First-principles data

Crystal & Space group & Case & Method & Remark & Result \\
\hline
KNb4O6 & P4/mmm & r2SCAN structure & r2SCAN + spin-orbit coupling + Boltzmann transport with a constant mean free path & the same calculation in r2SCAN missed its lab check & 295 K ordinary Hall coeff. (low field, B along a, − for electrons, + for holes) 1.65 ×10⁻¹⁰ m³/C; low-field ordinary Hall coeff. (295 K, B ∥ c, n-type negative) 2.37 ×10⁻¹⁰ m³/C; orientationally averaged weak-field ordinary Hall coefficient at 295 K 1.89 ×10⁻¹⁰ m³/C \\
HfB12 & Fm-3m & r2SCAN structure & r2SCAN + spin-orbit coupling + Boltzmann transport with a constant relaxation time & the same calculation in r2SCAN missed its lab check on Hall coefficients for a constant mean free path & low-field ordinary Hall constant at 295 K (positive if hole-like) -2.43 ×10⁻¹⁰ m³/C \\
intermetallic Y2Pt & Pnma & r2SCAN structure, axes b < a < c & r2SCAN + Boltzmann transport with a constant relaxation time & this method missed its lab check on Hall coefficients for a constant mean free path; so anisotropic that a polycrystal's value can lie far from the mean & 295 K ordinary Hall coeff. (low field, B along a, − for electrons, + for holes) -1.99 ×10⁻¹⁰ m³/C; ordinary low-field Hall coefficient RH for B ∥ b at 295 K (negative for electrons) -11.8 ×10⁻¹⁰ m³/C; low-field ordinary Hall coeff. (295 K, B ∥ c, n-type negative) 1.08 ×10⁻¹⁰ m³/C; orientationally averaged weak-field ordinary Hall coefficient at 295 K -4.23 ×10⁻¹⁰ m³/C \\
zirconium sulfocarbide MAX phase & - & r2SCAN structure & HSE06 + Boltzmann transport with a constant relaxation time & the same calculation in r2SCAN missed its lab check on Hall coefficients for a constant mean free path; so anisotropic that a polycrystal's value can lie far from the mean & 295 K ordinary Hall coeff. (low field, B along a, − for electrons, + for holes) -21.9 ×10⁻¹⁰ m³/C; low-field ordinary Hall coeff. (295 K, B ∥ c, n-type negative) -9.07 ×10⁻¹⁰ m³/C; orientationally averaged weak-field ordinary Hall coefficient at 295 K -17.7 ×10⁻¹⁰ m³/C \\
C14 Laves phase LuRe2 & - & r2SCAN structure & PBEsol + Boltzmann transport with a constant mean free path & the same calculation in r2SCAN missed its lab check; the mean Hall coefficient's sign depends on the scattering that is assumed & 295 K ordinary Hall coeff. (low field, B along a, − for electrons, + for holes) -1.63 ×10⁻¹⁰ m³/C; low-field ordinary Hall coeff. (295 K, B ∥ c, n-type negative) 0.898 ×10⁻¹⁰ m³/C; orientationally averaged weak-field ordinary Hall coefficient at 295 K -0.788 ×10⁻¹⁰ m³/C \\
beta-MgPd3 & - & r2SCAN structure & r2SCAN + spin-orbit coupling + Boltzmann transport with a constant mean free path & the same calculation in r2SCAN missed its lab check & low-field ordinary Hall constant at 295 K (positive if hole-like) -0.330 ×10⁻¹⁰ m³/C \\
scandium rhodium boride Sc3Rh5B2 & P4/mbm & r2SCAN structure & r2SCAN + Boltzmann transport with a constant mean free path & this method missed its lab check; so anisotropic that a polycrystal's value can lie far from the mean & 295 K ordinary Hall coeff. (low field, B along a, − for electrons, + for holes) 6.44 ×10⁻¹⁰ m³/C; low-field ordinary Hall coeff. (295 K, B ∥ c, n-type negative) 18.0 ×10⁻¹⁰ m³/C; orientationally averaged weak-field ordinary Hall coefficient at 295 K 10.3 ×10⁻¹⁰ m³/C \\
BaPb & Cmcm & axes c < a < b & RPBE + Boltzmann transport with electron-phonon scattering & the same calculation in r2SCAN missed its lab check on Hall coefficients for a constant mean free path; so anisotropic that a polycrystal's value can lie far from the mean & 295 K ordinary Hall coeff. (low field, B along a, − for electrons, + for holes) -28.2 ×10⁻¹⁰ m³/C; ordinary low-field Hall coefficient RH for B ∥ b at 295 K (negative for electrons) -6.05 ×10⁻¹⁰ m³/C; low-field ordinary Hall coeff. (295 K, B ∥ c, n-type negative) -29.3 ×10⁻¹⁰ m³/C; orientationally averaged weak-field ordinary Hall coefficient at 295 K -21.2 ×10⁻¹⁰ m³/C; lattice-scattering-limited Hall mobility at 295 K based on averages over directions 40 cm²/(V s) \\